Calculated properties

InGaZnO4 in a low-density amorphous state at 4.75 g/cm³, O atom (bonded to 2 In and 1 Zn; 3.77 Å from the defect) at an O vacancy (charge +2; the missing O was bonded to 1 In, 1 Ga and 1 Zn; nearest metals Ga at 2.1 Å, In at 2.5 Å, Zn at 2.5 Å, In at 3.3 Å and Ga at 3.4 Å); LAK on r²SCAN geometries (remark: such values missed their lab check; a learned potential made the glass); ¹⁷O quadrupolar coupling constant C_Q 4.48 MHz